Calculations on the reaction P-O + H2O → P-OH + H-O of one molecule with one P-O bond in B/P co-doped amorphous silica (3 B and 2 P per 14 Si, Si28B6P4O75 supercell) (at one 1.56 Å bond picked as typical, with the attacked P bonded to 4 O, and the leaving O to 1 P and 1 Si at an angle of 151° to the bond, before the molecule comes) with r2SCAN+rVV10 (remark: the glass is a bond-switching model) yield a Bader charge of the attacked P of 3.76 e and a Bader charge of the leaving O of -1.60 e.
With r2SCAN+rVV10, we obtain for the reaction P-O + NH3 → P-NH2 + H-O of one molecule with one P-O bond in P2O5-SiO2 glass with an atomic ratio Si:P of 8:1 (model composition Si32P4O74) (no molecule present yet, one scissile bond of 1.58 Å chosen for a low-energy TS, P to be attacked linked to 4 O, leaving-group O linked to 2 P at 132° to that bond) (remark: the glass is a bond-switching model) a Bader charge of the attacked P of 3.76 e and a Bader charge of the leaving O of -1.55 e.